Simulation summary

We ran RPBE//r2SCAN+rVV10 on the etch reaction ZnCl2(s) + 2 PMe3(g) → ZnCl2(PMe3)2(g) of crystalline ZnCl₂ (Pna21) (remark: only r2SCAN+rVV10 has a lab check's verdict) and found that its overall reaction energy per atom removed is -0.80 eV.
We ran one-shot HSE06 on r2SCAN+rVV10 orbitals and geometries on a free-standing (101) film of 6 cation layers cut from tetragonal (P42/nmc) HfO2 (indexed on a 3.6 × 3.6 × 5.2 Å cell, bare, doped with 1 Ba for Hf and 1 O vacancy per 45 Å² cell, dopants in the outermost cation layer) (remark: the same calculation in r2SCAN+rVV10 missed its lab check; the doped film is only metastable; includes the doped film's leaving its phase with the dopants in the middle) and found that its segregation energy from the film's middle (negative if favorable) is -1.918 eV per Ba.
We ran r2SCAN+rVV10 on the band of the O-H stretch of OH bonded to Hf (one mode per cell) at the reacting site before the step OH* + EtSH → SEt* + H2O on hydroxylated m-HfO₂(-111) surface (OH coverage: 2.3 nm⁻² terminal, 2.3 nm⁻² bridging) (1.3 nm² surface cell) (remark: such values missed their lab check in r2SCAN+rVV10) and found that its harmonic wavenumber is 3809 cm-1, its anharmonic wavenumber (Morse estimate) is 3623 cm-1 and its harmonic wavenumber with D in place of H is 2772 cm-1.
We ran transition-state theory on HSE06-D3(BJ)//r2SCAN+rVV10 on the reaction N-H* + Hf(MeCp)2Me2 → N-Hf(MeCp)2Me* + CH4 (with that N pulled off the surface in the product's settled form, so that the unit has no bond to the surface; Hf(MeCp)2Me2 = dimethylbis(methylcyclopentadienyl)hafnium) on AlN(0001), with NH2 on three in four of the top Al atoms and NH3 on the rest (1.00 nm² cell, gas at 10 Pa) (remark: not checked against measurements; a product has no bond to the surface, and might desorb; the polar slab has an unscreened field) and found that its Arrhenius activation energy of desorption of the gaseous product (250 °C) is 0.13 eV and its log10 of the rate constant of desorption of the gaseous product in s⁻¹ (250 °C) is 11.8.
When the gas-phase dissociative electron attachment e⁻ + ZnCp → Zn + Cp⁻ is calculated with PBE0-D3(BJ)//ωB97X-D3(BJ) (remark: not checked against measurements), the thermochemical threshold energy at 0 K is -1.02 eV.
When a Si atom (bonded to 2 H and N, and to Ni of the surface) of intact adsorbed trisilylamine on clean NiSi(010) surface (indexed in Pnma with b as the shortest axis) (at a coverage of 0.89/nm²) is calculated with RPBE ΔSCF on r2SCAN+rVV10 geometries (remark: not checked against measurements; the thin slab distorts; the surface is metastable, as it has a lower form; partly dissociated, with a bond stretched by over 18%; at best metastable, as a reacted form is lower), the core-level Si 2p3/2 binding-energy shift (relative to Si bonded to 3 H and N in gaseous SiH3(NSi2H6), after adding the adsorbate-free surface's work function) is -1.92 eV.
We ran LAK on r2SCAN geometries on an In atom (bonded to 6 O at 2.15 to 2.35 Å) in amorphous InGaZnO4 (cooled at 270 K/ps) (defect-free, quenched sample 5) (remark: such values missed their lab check, which had only other elements; a learned potential made the glass) and found that its quadrupole coupling C_Q of ¹¹⁵In is -155 MHz.
When an O atom (in C4H13N2OZr; bonded to H and Zr, and to Zr of the surface) of the adsorbed product of the step O-Zr(NMe2)3* + H2O → O-Zr(NMe2)2(OH)* + HNMe2 (earlier: Zr(NMe2)4 binds at O-H and loses NMe2 as HNMe2) on monoclinic ZrO₂(-111) hydroxylated to 4.5 bridged OH groups/nm² (at a coverage of 0.75/nm²) is calculated with r2SCAN ΔSCF on r2SCAN+rVV10 geometries (remark: its lab check passed, but had no case like this; the product may have lower forms), the core-level O 1s binding energy (from the vacuum level of the adsorbate-free surface, calibrated to one measured line) is 536.70 eV, the core-level O 1s binding-energy shift (relative to the substrate's own line) is 2.04 eV, the initial-state part of the O 1s shift (relative to the substrate's own line) is 0.93 eV and the final-state (screening) part of the O 1s shift (relative to the substrate's own line) is 1.11 eV.
When the gas-phase reaction ZnMe(NHEt) → ZnHMe + HN=CHMe is calculated with transition-state theory on ωB97M(2)//PBE0-D3(BJ) (remark: not checked against measurements), the log10 of the high-pressure rate constant in s⁻¹ (200 °C) is -6.1, the log10 of the high-pressure rate constant in s⁻¹ (300 °C) is -2.7 and the log10 of the high-pressure rate constant in s⁻¹ (400 °C) is -0.3.
We ran CCSD(T)//PBE0-D3(BJ) on the gas-phase reaction PMe2F → PMe2 + F and found that its bond dissociation enthalpy at 298 K is 495.5 kJ/mol.
When the product complex of the gas-phase protolysis MoCp(CO)2(NO) + N2H4 → Mo(NH2NH)(CO)2(NO) + CpH (S = 0) is calculated with PBE0-D3(BJ)//ωB97X-D3(BJ) (remark: not checked against measurements), the enthalpy at 298 K relative to the separated reactants is 82.3 kJ/mol.
When the (110) surface of Rh2Si (Pnma) (outer planes as cut: Si/Rh/Rh/Rh at depths of 0.0/0.2/0.6/0.8 Å, axes: 5.5 × 3.9 × 7.4 Å) is calculated with r2SCAN+rVV10//rev-vdW-DF2 (remark: not checked against measurements), the surface energy is 2.57 J/m².
We ran ωB97M-V/C-PCM//B3LYP-D4 with no outer waters on the solution-phase exchange [SiF₂(OH)₃]⁻ + HF ⇄ [SiF₃(OH)₂]⁻ + H₂O (solvent: water) (remark: not checked against measurements, and ωB97M-V/SMD's mean absolute error on binding constants is 8.1 log units) and found that its log10 of the equilibrium constant at 25 °C is 7.8.
We ran B2GP-PLYP-D3(BJ)//ωB97X-D3(BJ) on the gas-phase ion-pair formation e⁻ + Me-amd → CH3NCCH3⁻ + NMe⁺ (rearranged) + e⁻ (parent molecule: the neutral radical of the N,N'-dimethylacetamidinato ligand) (remark: not checked against measurements) and found that its thermochemical threshold energy at 0 K is 10.36 eV.
When Si on Ga's site at the perfect basal screw dislocation in GaN (P63mc) (Burgers vector 1/3⟨11-20⟩, line along ⟨11-20⟩, core structure: shuffle set, in the middle of a six-membered ring, one defect per 12.7 Å of line) is calculated with DFT-r2SCAN (remark: this method missed its lab check in Si), the binding energy to the dislocation (positive if they attract, charge +1) is 0.11 eV.
We ran rev-vdW-DF2 on the reaction SiH2CH3* → SiHCH3* + H* on Si-terminated TaSi2(10-12) (remark: not checked against measurements; the surface itself rearranges) and found that its reaction energy (each species adsorbed separately) is -0.33 eV.
We ran r2SCAN + a Boltzmann size-effect model on AlB2-type NbB₂ ((0001)-oriented single crystal, current direction [11-20], completely diffuse boundary scattering at the surfaces) (remark: not checked against measurements; its bulk resistivity comes from a calculation that missed its lab check) and found that its thin-film resistivity at 295 K (5 nm thick) is 15.8 μΩ cm, its thin-film resistivity at 295 K (10 nm thick) is 12.9 μΩ cm and its thin-film resistivity at 295 K (20 nm thick) is 11.3 μΩ cm.
When a pair of neutral Se and Ru atoms in vacuum (lowest state found, referenced to the free atoms) is calculated with scalar-relativistic LDA (remark: not checked against measurements), the interaction energy (0.7 Å apart) is 692.1 eV, the interaction energy (0.8 Å apart) is 425.4 eV, the interaction energy (0.9 Å apart) is 266.7 eV, the interaction energy (1 Å apart) is 166.7 eV, the interaction energy (1.1 Å apart) is 102.6 eV and the interaction energy (1.2 Å apart) is 62.01 eV.
We ran PBEsol on HSE06 geometries on a V_As-Hᵢ pair in zincblende GaAs (charge +1, spin 1/2, about Cs symmetry, nucleus: Ga with 4 As at 2.45 to 2.47 Å, 4.09 Å from the atom with the most spin, mean of 2 alike) (remark: this charge is never the stable one) and found that its net spin on the atom (in its Voronoi cell) is 0.018 electrons.
When the gas-phase reaction SeMeBr → SeMe + Br is calculated with a collision-limit estimate on CCSD(T)//PBE0-D3(BJ) (remark: not checked against measurements), the log10 of an upper bound on the high-pressure rate constant in s⁻¹ (200 °C) is -7.4, the log10 of an upper bound on the high-pressure rate constant in s⁻¹ (300 °C) is -3.4 and the log10 of an upper bound on the high-pressure rate constant in s⁻¹ (400 °C) is -0.5.
When interstitial H near the interface of nitrided SiO2 on 4H-SiC(11-20) (1.5 Å into the amorphous SiO2 from interface 2, bonded to 1 N at charge +1, bonded to 1 Si at charge -1, Fermi level at the VBM of 4H-SiC, against H2 molecules) is calculated with DFT-r2SCAN (remark: one site in one model; the defect moves or rebonds away from this site; not checked against measurements), the formation energy (charge 0) is 1.98 eV.
When W4 cluster on Ti(0001) (putative global minimum, unreacted with the surface) is calculated with DFT-PBEsol (remark: the same calculation in r2SCAN+rVV10 missed its lab check; the program warned about an electronic state; the slab's magnetism may be an artefact), the energy per atom relative to the bulk metal is 1.44 eV, the binding energy per atom against free atoms (positive if bound) is 7.70 eV and the energy to split into adsorbed clusters of 2 and 2 atoms is 1.56 eV.
When MeNH2 adsorbed on bare Co(0001) (coverage 1.19 per nm², intact) is calculated with vdW-DF2, the shortest bond from adsorbate N to surface Co is 2.19 Å.
We ran DFT-r2SCAN on H-decorated O vacancy near the interface of amorphous Al₂O₃ on amorphous InGaZn₄O₇ (6.4 Å into the a-InGaZn₄O₇ from interface 1) (remark: one site in one model; a lower structure may be missing; the passivant doesn't stay bonded at the defect; includes a wider rearrangement of the stack; not checked against measurements) and found that its passivation reaction energy (negative if exothermic) exchanging atoms with H2 molecules (Fermi level at mid-gap of amorphous InGaZn4O7) is -1.37 eV.